Task: estimate the DFT (r2SCAN) result for the (110) face of ZnScMg2 (P4mm) (8.9 Å slab).
Answer: surface energy 0.98 J/m2

Q: What does DFT (r2SCAN) give for ZrNbTa2SiGe (Imm2)?
A: The volume is 17.6 Å³/atom.